Simulation summary

According to r2SCAN+D3(BJ), 1T-hafnium diselenide has an average volume per atom of 25.1 Å^3/atom.
According to DFT-PBEsol, zinc molybdate [I41/a] has an E_form of -1.75 eV atom⁻¹. In the lab, ZnMoO4 (P-1) shows a formation enthalpy of -1139.7 kJ/mol.